First-principles data

[SevenNet-l3i5 (machine-learned potential)] Li2TiO3 (C2/c): heat of formation = -2.63 eV atom⁻¹; vs observed: Li2TiO3 (A): formation enthalpy -1670.7 kJ/mol (298 K)
[DFT-r2SCAN] HfTiMo2N2 (Pm), V_{Hf}^{×}, 24-atom supercell, elemental reference states: defect formation energy = 2.47 eV
[DFT-HSE06] ordered Ga0.8Al0.2As (I-4): calculated minimum direct band gap = 1.590 eV; vs observed: Ga0.8Al0.2As (alloy, F-43m): band gap 1.76 eV (film, low temperature, -400 mV bias, photocurrent onset)
[SevenNet-0 (machine-learned potential)] Fe5Al4Si (P4/mmm), (110) face, 6.0 Å thick film: surface energy = 1.78 J/m^2
[DFT-r2SCAN] Zr3NbC2N2 (P-6m2), Sb_{Nb}, substitution level 1/4: cell length a = 3.207 Å, unit-cell parameter c = 10.99 Å, mean dopant–neighbour distance over the 6 closest atoms = 2.323 Å, atomic volume change ΔΩ/Ω_0 = 1.323 %
[DFT-r2SCAN] Cd3Hg3S5Te (P3m1), Al_{Hg} (site 3 of 3), substitution level 1/9 (remark: doubtful): total magnetic moment per cell = 0.333 μ_B, maximum local spin moment = 0.028 μ_B
[DFT-HSE06] YCo2Ga2 (P4/nmm), (100) face, 6.0 Å thick film: density of states within about 0.2 eV of the Fermi energy = 0.466 states/eV per atom
[r²SCAN+D3(BJ)] TeAsI (C2/m): cell length a = 13.78 Å, lattice constant b = 4.059 Å, unit-cell parameter c = 9.112 Å
[r²SCAN+rVV10] Sc6Ru5Co (Immm): density of states within about 0.4 eV of the Fermi energy = 0.769 states/eV per atom
[DFT-r2SCAN] Ti5V3C4 (Cm), Vac_{Ti}^{×} (site 2 of 5), supercell size: 36 atoms: average outward movement of the atoms coordinating the defect site = 0.097 Å, maximum change in position of a host atom = 0.136 Å
[rev-vdW-DF2] Pt4S2Se3Te3 (Pm): density of states within about 0.4 eV of the Fermi energy = 0.295 states/eV per atom
[DFT-r2SCAN] HfRh3In2 (Cmmm): density of states within about 0.4 eV of the Fermi energy = 0.452 states/eV per atom
[DFT-PBEsol] SrCaMgAsSb (Cmc21), (110) face, 8.7 Å thick film: surface energy = 0.92 J/m^2
[DFT-PBEsol] Ti3Co4Zn (R-3m), Mn_{Ti} (14-fold site), substitution level 1/12: density of states within about 0.4 eV of the Fermi energy = 0.660 states/eV per atom, spin polarization near E_F = 28.30 %, total magnetic moment per cell = 10.66 μ_B, maximum local spin moment = 3.025 μ_B
[r²SCAN+rVV10] Cu2ZnGeTe4 (I-42m), Sn_{Te}, substitution level 1/16: ΔE_sub = 1.45 eV
[WC] FeAuSb4 (P2/m), (110) face, 12.5 Å thick film: density of states within about 0.2 eV of the Fermi energy = 0.412 states/eV per atom
[HISS] TiWNi2Si2 (P21/m), (010) face, 9.0 Å thick film: calculated band gap = 0.00 eV
[mBEEF] Zr5C3N2 (C2/m), Nb substituting for Zr (site 3 of 3), 1 in 15 (remark: doubtful: it includes the strain energy of another functional's geometry): ΔE_sub = 1.41 eV
[vdW-DF3-opt2] Sn3Ge7Si2 (C2), V_{Sn}^{×} (next to 2 Ge and 2 Sn), supercell size: 36 atoms: density of states within about 0.4 eV of the Fermi energy = 0.171 states/eV per atom
[PET-OMat-S (machine-learned potential)] Ta3SiGe4 (P-43m): Γ-point frequency of the computational cell's topmost phonon branch = 305.7 1/cm
[r²SCAN+rVV10] ordered Hf0.25Ti0.75Si (Pmc21), (110) face, 8.3 Å thick film: density of states within about 0.2 eV of the Fermi energy = 0.657 states/eV per atom
[DFT-r2SCAN] Ba3SrLa2O6 (C2): heat of formation = -2.93 eV atom⁻¹
[DFT-HSE06] ZnIn2VO6 (P1) (remark: doubtful): calculated maximum bandgap in the neighbourhood of the Fermi energy = 2.900 eV
[DFT (LDA)] ZrMnCu4 (F-43m): Poisson's ratio (Hill) = 0.326, longitudinal wave velocity of the polycrystalline aggregate = 5.347 km/s, S-wave velocity of the polycrystalline material = 2.716 km/s, Debye temperature from elastic constants = 387.0 K